We ran r2SCAN meta-GGA on Ta₂CuGa₃ (space group P6₃/mmc) and found that its bulk modulus B0 is 182 GPa. We ran r2SCAN meta-GGA on Sc₆NiSb₂ (101̄0) (space group P6̄2m) and found that its surface energy per unit area is 1.12 J m-2. When hollandite BaRu₆O₁₂ (100) (space group P4/n) is calculated with r2SCAN meta-GGA, the H adsorption energy (r2SCAN) is -1.127 eV, the r²SCAN adsorption energy of CO is -2.57 eV and the E_ads(H) − E_ads(CO) (r²SCAN) is 1.44 eV. We ran r2SCAN meta-GGA on L10-ordered MnIr and found that its bulk modulus B0 is 225 GPa.